With rev-vdW-DF2, we obtain for the dissociation of adsorbed N2O into adsorbed N2 and O on Ru(0001) at an EtCp precoverage of 1.9 nm⁻² (lateral cell area: 1.59 nm²) (remark: the barrier may be too high, as the path starts above the reactants' lowest state; the saddle has no imaginary mode on a rigid slab; the saddle is mainly another motion than the bond's breaking) a N-O bond length in the transition state (breaking bond) of 1.34 angstrom, a Bader charge on the adsorbate in the transition state (net) of -1.04 e and a ΔE_ZPE‡ for the forward reaction of -0.01 eV.